DFT results

DSH run on ordered In0.25Al0.75P0.5As0.5 (Cm) finished: computed band gap = 2.36 eV
HSE06 run on Mn2B2Si (Cmmm), -2.4% biaxial strain in the (001) plane finished: lowest optical phonon at the zone centre (negative if imaginary) = 190.8 cm⁻¹
rMS-RPBEl run on CaCdH2O2F2 (Pm) finished: energy of formation = -1.91 eV/atom
PET-OMat-S (machine-learned potential) run on CoAu2CuSn2 (Immm), +1.5% uniaxial strain along [100], other dimensions held (remark: not the ground state) finished: lowest optical phonon at the zone centre (negative if imaginary) = 51.26 cm⁻¹